Simulation summary

| crystal | symmetry | case | method | remark | result |
|---|---|---|---|---|---|
| antiperovskite Mn₃AgN | Pm3̄m | - | r2SCAN+rVV10 | not the ground state | formation enthalpy -0.38 eV atom⁻¹ |
| ordered ZrAuGa₀.₅Al₀.₅ | P6̄m2 | - | PBEsol | - | average DOS within approximately ±0.2 eV of the Fermi level 0.762 states/eV per atom; Voigt–Reuss–Hill shear modulus 59.00 GPa; E_Hill 154.8 GPa; elastic stiffness c11 263.1 GPa; elastic stiffness c12 99.24 GPa; elastic stiffness c13 106.3 GPa |
| MgCa₂F₆ | P3̄1m | +3% uniaxial strain along [0001] | LDA | - | cell volume per atom 12.8 Å^3/atom |
| InPS₂Se₂ | P1 | - | r2SCAN | - | electron band mass 1.04 mₑ |